Calculations on the copper cadmium tin telluride Cu₂CdSnTe₄ in I4̄2m with HSE06 yield a theoretical E_g (direct) of 0.740 eV.